First-principles data

Task: estimate the r2SCAN result for cubic Ti₄Re₃Cu in Im3̄m, #229.
Answer: mass density 11.44 g/cm^3, energy of cohesion 6.02 eV per atom and total density of states (TDOS) at EF 0.84 per eV per atom

Task: estimate the r²SCAN+rVV10 result for monoclinic YAc₃Te₆ in P2₁/m, #11.
Answer: average volume per atom 35.7 Å³/atom

Q: What does r²SCAN+U give for CsMnVO4 in F-43m?
A: The largest local moment is 3.95 μB, the volume magnetization μ0M is 0.00 T and the energy advantage of parallel spin alignment over the best alternative arrangement is -6 meV per magnetic atom.

Task: estimate the r2SCAN result for hexagonal LiCuBe₅ in P6̄m2, #187.
Answer: E_f -0.05 eV per atom

Task: estimate the r2SCAN result for trigonal Cs₂RbAu₃ in P3̄m1, #164.
Answer: mass density 5.67 g/cm^3, ΔE vs. competing phases 66 meV/atom and energy of cohesion 2.35 eV per atom

Task: estimate the HSE06 result for monoclinic NbTe₂Cl₆ in C2/m, #12.
Answer: calculated E_gap 1.43 eV

Q: What does r²SCAN+rVV10 give for orthorhombic Bi₂Sn₂Se₂S₃ in Pnma, #62?
A: The average volume per atom is 27.5 Å³/atom.

Task: estimate the r²SCAN+rVV10 result for SmS2 in P21/c.
Answer: shear elastic modulus 49 GPa and Young's modulus (Y) 123 GPa